DFT results

At the r²SCAN level, Li on Ta's site in amorphous Ta4N (mean over sites) (remark: not checked against measurements; a learned potential made the glass; only 2 sites gave a value; sites were chosen for an easy hop of the host's atom) shows a binding energy to a neighbouring Ta vacancy (positive if they attract) of -0.22 eV and a barrier to hop into a neighbouring Ta vacancy of 0.25 eV. At the PBEsol on r2SCAN geometries level, Hf on Ta's site in amorphous Ta50Si20N30 (mean over sites) (remark: not checked against measurements; a learned potential made the glass; sites were chosen for an easy hop of the host's atom) shows a binding energy to a neighbouring Ta vacancy (positive if they attract) of 0.24 eV, a barrier to hop into a neighbouring Ta vacancy of 1.38 eV and an activation energy of the vacancy hop relative to Ta's own (barrier difference less binding) of -0.63 eV. At the PBEsol on r2SCAN geometries level, B on Ta's site in amorphous Ta4N (mean over sites) (remark: not checked against measurements; a learned potential made the glass; some hops differ from the host atom's; sites were chosen for an easy hop of the host's atom) shows a binding energy to a neighbouring Ta vacancy (positive if they attract) of -0.63 eV and an activation energy of the vacancy hop relative to Ta's own (barrier difference less binding) of 0.89 eV. According to RPBE on r2SCAN geometries, substitutional P on the Ta site in amorphous Ta40W35Si25 (mean across local environments, one per site) (remark: not checked against measurements; a learned potential made the glass; some hops differ from the host atom's; only 1 site gave a value; sites were chosen for an easy hop of the host's atom) has a binding energy to a neighbouring Ta vacancy (positive if they attract) of 0.28 eV and an activation energy of the vacancy hop relative to Ta's own (barrier difference less binding) of -0.42 eV. At the PBEsol on r2SCAN geometries level, substitutional Zn on the Ta site in amorphous Ru37Ta37N26 (mean across local environments, one per site) (remark: not checked against measurements; a learned potential made the glass; only 2 sites gave a value; sites were chosen for an easy hop of the host's atom) shows a binding energy to a neighbouring Ta vacancy (positive if they attract) of -0.33 eV. At the PBEsol on r2SCAN geometries level, substitutional La on the Ta site in amorphous TaC (mean across local environments, one per site) (remark: not checked against measurements; a learned potential made the glass; sites were chosen for an easy hop of the host's atom) shows a binding energy to a neighbouring Ta vacancy (positive if they attract) of 1.90 eV. At the r²SCAN level, Re on Ta's site in amorphous Ta50C25N25 (mean over sites) (remark: not checked against measurements; a learned potential made the glass; sites were chosen for an easy hop of the host's atom) shows a binding energy to a neighbouring Ta vacancy (positive if they attract) of -0.31 eV, a barrier to hop into a neighbouring Ta vacancy of 1.38 eV and an activation energy of the vacancy hop relative to Ta's own (barrier difference less binding) of 0.35 eV. According to r²SCAN, substitutional In on the Ta site in amorphous TaC (mean across local environments, one per site) (remark: not checked against measurements; a learned potential made the glass; some hops differ from the host atom's; sites were chosen for an easy hop of the host's atom) has a binding energy to a neighbouring Ta vacancy (positive if they attract) of 0.72 eV. According to r²SCAN, Mg on Ta's site in amorphous Ta50N32O18 (mean over sites) (remark: not checked against measurements; a learned potential made the glass; sites were chosen for an easy hop of the host's atom) has a binding energy to a neighbouring Ta vacancy (positive if they attract) of 0.04 eV and an activation energy of the vacancy hop relative to Ta's own (barrier difference less binding) of -1.17 eV.